First-principles data

- RuZn4 (I4/m, #87), Al-for-Zn substitution, 1 in every 20 substituted: BEEF-vdW density of electronic states g(E) within roughly 0.4 eV on either side of the Fermi level 0.387 states/eV per atom
- SrRuFeO6 (P312, #149): DFT-HSE06 net spin moment 0.67 μ_B/atom
- Y2CoNi3Si4 (P-4m2, #115): optPBE-vdW net spin moment 0.05 μ_B/atom
- IrB3 (P-6m2): DFT-HSE06 density of electronic states g(E) within roughly 0.4 eV on either side of the Fermi level 0.303 states/eV per atom
- Hf4Zr2GaBi2 (Amm2, #38): DFT-r2SCAN average distance from Zr to its 11 nearest neighbors 3.214 Å
- RhIn2 (Fm-3m), (110) surface, 11.1 Å film: DFT (LDA) work function 4.56 eV
- ScIrGa(100) surface (Pnma, #62), slab thickness = 12.6 Å: PET-MAD-S 1.6 (machine-learned potential) specific surface energy 1.69 J m⁻²
- CeY3Rh4P4 (C2, #5): SOGGA (remark: doubtful: it includes the strain energy of another functional's geometry) formation energy from the elements -1.28 eV atom⁻¹
- ThFe2Si2 (I4/mmm), (100) surface, 4.0 Å film: DFT-r2SCAN density of electronic states g(E) within roughly 0.2 eV on either side of the Fermi level 0.583 states/eV per atom, spin polarization near the Fermi level 2.10 %, largest local spin magnetic moment μ_spin 1.622 Bohr magnetons
- MgHfBi(100) surface (P4/nmm, #129), slab thickness = 10.8 Å: HISS+SOC (remark: doubtful: it includes the strain energy of another functional's geometry) specific surface energy 1.13 J m⁻²
- SrPdSb (I41md), (100) surface, 6.7 Å film: SevenNet-l3i5 (machine-learned potential) specific surface energy 0.61 J m⁻²
- Cu2SnTe3 (Cm, #8), Cd-for-Cu substitution, 1 in every 10 substituted: BEEF-vdW density of electronic states g(E) within roughly 0.4 eV on either side of the Fermi level 0.320 states/eV per atom
- Cu2ZnSiS4 (Pc), Cd substituting for Cu (site 2 of 2), 1 in 8: DFT-r2SCAN unit-cell edge length a 6.157 Å, b 6.414 Å, c lattice constant 9.689 Å, mean dopant-site bond length (CN = 4) 2.511 Å, ΔV/V (per-atom volumes) 3.091 %
- ScZrRuCo (F-43m, #216): DFT-HSE06 density of electronic states g(E) within roughly 0.2 eV on either side of the Fermi level 0.256 states/eV per atom, average electron speed at the Fermi level 3.921 10⁵ m/s
- CaSn2O4 (Imma, #74), Ga-for-Sn substitution (6-fold site), 1 in every 8 substituted: rSCAN (remark: doubtful: it includes the strain energy of another functional's geometry) substitution energy E_sub 0.17 eV
- ZrAlMoN3 (I4mm, #107): DFT-r2SCAN average volume per atom 10.3 A^3/atom
- Cr2TiW2N5 (P3m1), neutral W vacancy (site 1 of 2), 40-atom cell, from the pure elements: DFT-PBEsol (remark: doubtful: the cells may be in different spin or electronic states, so their differences needn't come from the stated change) energy of formation 1.93 eV
- Co2Ga2Sn (P-3m1): DFT-PBEsol density of electronic states g(E) within roughly 0.4 eV on either side of the Fermi level 0.732 states/eV per atom, modulus of rigidity (Hill average) 62.09 GPa, Hill Young's modulus E_H 163.0 GPa, elastic constant C11 231.4 GPa, elastic constant C12 107.5 GPa, elastic constant C13 83.98 GPa
- NiSbAs(110) surface (Pmn2_1, #31), slab thickness = 8.9 Å: DFT-r2SCAN average nearest-neighbour interatomic distance 2.360 Å, vertical distance between the film's topmost and bottommost nuclei 6.931 Å, minimum interatomic distance 2.265 Å
- Ta2InSe2S2 (Imm2, #44): DFT-r2SCAN formation energy from the elements -0.99 eV atom⁻¹
- V6Cr5Al (C2/m, #12), Ti-for-vanadium substitution (next to 1 Al, 7 Cr and 6 V), 1 in every 12 substituted: r²SCAN-L density of electronic states g(E) within roughly 0.4 eV on either side of the Fermi level 0.995 states/eV per atom
- SbS2, nanosheet: HSE03 (remark: doubtful: the cell's symmetry or starting geometry may have kept it from a lower structure) valence band maximum below the vacuum level 5.15 eV
- Sc3AlN4 (P-43m): RPA@r²SCAN excess enthalpy over a mechanical mixture of F-43m AlN and F-43m ScN 85.29 meV/atom
- CaMg4Pd2 (P42/mnm), (001) surface, 11.0 Å film: DFT-r2SCAN average nearest-neighbour interatomic distance 2.717 Å, vertical distance between the film's topmost and bottommost nuclei 8.848 Å, minimum interatomic distance 2.607 Å
- In2Ga3P4As (Cm), (010) surface, 6.0 Å film: DFT (LDA) valence band maximum below the vacuum level 5.39 eV
- In4GaAl2As7 (P1, #1), neutral Al-on-As antisite (site 7 of 7), 28 atoms per supercell, pure elements as reference: DFT-PBEsol (remark: doubtful) energy of formation 2.80 eV
- Ag2HgBr4 (I-42m, #121), neutral Ar interstitial, 35 atoms per supercell, pure elements as reference: MS0 (remark: doubtful: it includes the strain energy of another functional's geometry) energy of formation 0.82 eV
- Hf2TiGe2 (P4/mbm, #127), neutral C interstitial, 30 atoms per supercell, pure elements as reference: r²SCAN+SOC (remark: doubtful: it includes the strain energy of another functional's geometry) energy of formation -1.53 eV
- Ta5Al3 (Fmmm, #69): SCAN density of electronic states g(E) within roughly 0.4 eV on either side of the Fermi level 0.488 states/eV per atom
- NaN3 (R-3m), neutral O interstitial, 32-atom cell: DFT-PBEsol (remark: doubtful) calculated largest energy gap near the Fermi level 1.464 eV
- ZrCo4Au (F-43m, #216): PBEsol+DMFT max. long-lived d moment (PM state) 0.697 Bohr magnetons, maximum instantaneous local moment of a d shell 1.563 Bohr magnetons
- Pt8Ni (I4/mmm), (100) surface, 4.1 Å film: DFT-PBEsol (remark: doubtful) net spin moment 0.44 μ_B/atom